With DFT-HSE06, we obtain for the Sb_{Pb} defect (next to 1 S and 5 Te) in Pb6STe5 [P-1] (1 of 12 replaced) a theoretical widest gap near the Fermi level of 1.008 eV and a theoretical gap between filled and empty levels of 0.000 eV.

With DFT (LDA), we obtain for the V_{La} (q = 0) defect (next to 2 Ge and 4 Se) in La5GeSe4 [I4/m] (30 atoms per supercell) a density of states within about 0.4 eV of the Fermi level of 0.388 states/eV per atom.